Simulation summary

cubic Cu2ScY (space group Fm-3m) was studied in r²SCAN, where its density of states within about 0.2 eV of the Fermi level equals 0.594 states/eV per atom, its mean Fermi velocity equals 4.942 10⁵ m/s, its Drude plasma energy (mean over directions) equals 5.034 eV and its resistivity times mean free path, ρλ (mean over directions) equals 11.04 10⁻¹⁶ Ω m². Within GGA-PBEsol, cubic ZnTi6Si (space group Pm-3) is found to have a density of states within about 0.2 eV of the Fermi level of 1.139 states/eV per atom, a shear modulus (Hill average) of 69.81 GPa, a Young's modulus (Hill average) of 177.8 GPa, an elastic constant C11 of 231.0 GPa, an elastic constant C12 of 80.69 GPa and an elastic constant C44 of 66.45 GPa. Within HSEsol, rhombohedral TiHf2C2 (space group R-3m) is found to have a density of states within about 0.2 eV of the Fermi level of 0.335 states/eV per atom. TiAlSi (space group Cmcm) was studied in GGA-PBEsol, where its density of states within about 0.2 eV of the Fermi level equals 0.453 states/eV per atom, its shear modulus (Hill average) equals 95.10 GPa, its Young's modulus (Hill average) equals 228.8 GPa, its Drude plasma energy (mean over directions) equals 4.308 eV, its resistivity times mean free path, ρλ (mean over directions) equals 14.66 10⁻¹⁶ Ω m² and its Poisson's ratio (Hill average) equals 0.203. monoclinic Mo3S4Se2 (space group Cm) was studied in optB88-vdW, where its density of states within about 0.2 eV of the Fermi level equals 0.419 states/eV per atom. Within r²SCAN, trigonal NbHfZrN3 (space group P3m1) (-2.25% biaxial strain in the (0001) plane) is found to have a density of states within about 0.2 eV of the Fermi level of 0.331 states/eV per atom and a mean in-plane stress, positive in tension of -10.97 GPa. Within BEEF-vdW, tetragonal In2Zn2NiPdTi2 (space group P-4m2) (on the lattice of Zr2PdNiZn2In2) is found to have a density of states within about 0.2 eV of the Fermi level of 0.624 states/eV per atom. Within AM05, CaMgAu2 (space group P4/mmm) is found to have a density of states within about 0.2 eV of the Fermi level of 0.398 states/eV per atom and a mean Fermi velocity of 8.136 10⁵ m/s.